First-principles data

## polar orthorhombic HfO2 in No. 29, Se incorporated on the O sublattice (Se_O), on the 4a site with 3 Hf + 1 O neighbours at a mean 2.21 Å
r2SCAN with HSE06 band edges results
remark: an unsure finite-size correction; the host's gap may be too narrow
transition level ε(+4/+2) measured from the VBM: 1.30 eV
transition level ε(+4/+2) measured down from the CBM: 4.78 eV